Formula & Symmetry & Theory & Result \\
\hline
CaRbCsSi$_{4}$ & #11 & HSE06 hybrid DFT & calculated smallest direct gap 2.21 eV \\
SnCd$_{3}$As$_{2}$Te$_{2}$ & #26 & r2SCAN+rVV10 & shear modulus 14 GPa; tensile modulus 36 GPa \\